DFT results

Compound; Symmetry; Case; Method; Remark; Computed band gap [eV]; measured
pyrite-type SnO2; Pa-3; -; DD-RSH-CAM with spin-orbit coupling; -; 3.42; SnO2 (rutile, P42/mnm): band gap 3.59 eV (direct forbidden)
monoclinic GaAl₄P₅; P2₁; -; HSE06 with spin-orbit coupling; -; 2.50; -
monoclinic RbAsS₆; Pc; NSP calculation; r2SCAN+rVV10; -; 2.39; -
LiAgBeGeS4; I-4; -; HSE06; -; 3.31; -
tetragonal Hf₂₄ZrSi₇O₆₄; P4̄2m; -; HSE06; -; 6.27; -
hexagonal Rb₃Nd₃SeS₅; P6₃; -; DD-r2SCANH; 4f levels left out; 3.94; -
PoO(TeO3); Pca21; -; HSE06; -; 3.16; -
ZnSnF4; C2/c; -; HSE06; -; 4.11; -
cubic PdAsS; P2₁3; -; HSE06; -; 0.00; -
orthorhombic Ho₃Cu₃AlSi₂; Pnma; -; r²SCAN; 4f levels left out; 0.00; -
rhombohedral BaSb₂(PO₄)₄; R3̄; -; HSE06; -; 3.71; -
AlB12C6N10; Amm2; -; HSE06; -; 1.76; -